Calculated properties

According to DD-PBE0 on HSE06 geometries, Rh<sub>Sn</sub> in rutile tin(IV) oxide (charge +1, spin 1, about D2h symmetry, nucleus: Sn with 6 O at 2.05 to 2.14 Å, 3.72 Å from the atom with the most spin, mean of 4 alike) (remark: the isotropic part lacks core polarization) has an isotropic ¹¹⁹Sn hyperfine coupling constant A<sub>iso</sub> of 25.8 MHz and an axial component b of the tin-119 hyperfine tensor (A∥ = A<sub>iso</sub> + 2b) of -0.87 MHz.